Simulation summary

* WC-type niobium nitride, Cu substituting for Nb, 1 out of 18: MACE-MPA-0 (machine-learned potential) substitutional energy 3.30 eV
* rhombohedral KNbO3 (space group R3m), Se substituting for O, 1 in 21: HSE06 (remark: doubtful: it includes the strain energy of another functional's geometry) substitutional energy 4.38 eV
* RuFeAl2 (space group Fm-3m), Pb substituting for Al, 1 in 16: MS-B86bl (remark: doubtful: it includes the strain energy of another functional's geometry) substitutional energy 2.07 eV
* NaAgIn2Te4 (space group I-42m), Ge substituting for In, 1 in 8: r2SCAN substitutional energy 1.58 eV
* Y3CuAl3Si2 (space group P31m, no. 157), Ga substituting for Al, 1 out of 9: PBEsol substitutional energy -0.01 eV
* Sc4ZrZn (space group P4/mmm), Au substituting for Zn, 1 in 4: r2SCAN substitutional energy -0.81 eV
* TiFe2Al5 (space group I4/mmm, no. 139), Ga substituting for Al (13-fold site), 1 out of 20: PBEsol (remark: doubtful: it relaxed to a cell whose proportions differ from the given one's by over 8%) substitutional energy 0.16 eV
* Pt3Au2 (space group P-3m1), Cd substituting for Au, 1 in 14: PBEsol substitutional energy -1.00 eV